DFT (PBEsol) predicts that FeSi-type PdAl (+2.25% shear strain between [110] and [001]) (remark: without LO-TO splitting) has an ω_max(Γ) of 348 1/cm.
DFT (PBEsol) gives SrPbP (P4/nmm) (at 3 GPa) a volume of 27.3 Å^3/atom.
hybrid DFT (HSE06) predicts that Ag2GeTe2S (Cmc21) (at 3 GPa) has a calculated band gap Eg of 0.82 eV.
DFT (r2SCAN) predicts that HfZrN (P3m1) has a volume of 16.0 Å^3/atom.
MACE-MPA-0 (machine-learned potential) gives PdPt3 (I4/mmm) (remark: without LO-TO splitting) an ω_max(Γ) of 190 1/cm.
evGW0@r2SCAN predicts that TaIrSi (F-43m) has a calculated band gap Eg of 1.18 eV.
hybrid DFT (HSE06) gives Na2YBiTe2Se2 (P2/m) a highest phonon frequency at q = 0 for the cell used in the calculation of 186.8 1/cm and an alloy formation enthalpy from the P2/m parent compounds Na2YBiSe4 and Na2YBiTe4 of 15.67 meV per atom.
r2SCAN+D3(BJ) predicts that LaAl2LuO6 (P3m1) has an average electron effective mass of 0.40 m₀.
MACE-MPA-0 (machine-learned potential) predicts that Co2Ni2GeTi (P4mm) (remark: doubtful: it relaxed to a cell whose proportions differ from the given one's by over 8%) has a volume of 12.6 Å^3/atom.
TASK predicts that ordered Mg0.8Zn0.2Te (R3m) has an average electron effective mass of 0.24 m₀.
rMS-RPBEl predicts that K2GeH6 (P-3m1) (on the lattice of K2SiH6) has a calculated band gap Eg of 1.28 eV.
DFT-LDA gives Ta2Ti2Ir3Rh (Fmmm) (on the lattice of Ta2Mn2Ir3Rh) a density of electronic states g(E) within roughly 0.2 eV on either side of the Fermi level of 0.945 states/eV per atom.